DFT results

r2SCAN+rVV10 gives C6H16In2N2Se5 in C2/c, #15 an electron m* (∥ c) of 0.33 m_e, a me* (⊥ bc) of 33 m_e and a b-axis electron effective mass of 36 m_e.
DFT-r2SCAN gives kyawthuite (bismuth antimonate) an electron m* at 5° relative to the a–b plane normal of 0.45 m_e, a b-axis electron effective mass of 0.65 m_e and a me* (5° from [100]) of 4.3 m_e.
DFT-r2SCAN gives cadmium metagermanate perovskite a b-axis electron effective mass of 0.23 m_e, an a-axis electron effective mass of 0.23 m_e and an electron m* (∥ c) of 0.24 m_e.
DFT-r2SCAN gives Li2SeO4·H2O in P21, #4 a b-axis electron effective mass of 0.68 m_e, a me* (21° from [100]) of 0.72 m_e and an effective electron mass m*e (∥ [101]) of 0.80 m_e.
r2SCAN+U gives Cr1 In2 O8 Sb1 in Cmmm, #65 an a-axis electron effective mass of 1.5 m_e, a b-axis electron effective mass of 3.2 m_e and an electron m* (∥ c) of 32 m_e.
DFT-r2SCAN gives Sn2(SO4)3 in R-3 an electron eff. mass (ab plane) of 3.2 m_e and an electron m* (∥ c) of 34 m_e.
r2SCAN+rVV10 predicts that Na3 Pu1 Te6 Y2 in C2/m, #12 has an a-axis electron effective mass of 7.7 m_e and a b-axis electron effective mass of 12 m_e.
r2SCAN+U gives F7 K2 Ni2 Rb1 in I4/mmm, #139 an electron eff. mass (ab plane) of 3.0 m_e.
r2SCAN+U predicts that Ga4Cr2O9 in P-3c1 has an electron eff. mass (ab plane) of 6.2 m_e and an electron m* (∥ c) of 6.7 m_e.
r2SCAN+U+rVV10 predicts that Br8 Ga2 V1 in C2/m, #12 has an electron effective mass m* along a direction tilted 4° from the reciprocal axis a* of 0.38 m_e, a b-axis electron effective mass of 0.57 m_e and an electron effective mass me* at 4° from c of 0.91 m_e.
DFT-r2SCAN predicts that ilmenite-type calcium stannate has an electron eff. mass (ab plane) of 0.37 m_e and an electron m* (∥ c) of 0.46 m_e.
r2SCAN+rVV10 gives C13H12Cl2O5 in P21, #4 an electron effective mass me* at 5° from c of 2.8 m_e, a b-axis electron effective mass of 4.6 m_e and an electron effective mass m* along a direction tilted 5° from the reciprocal axis a* of 24 m_e.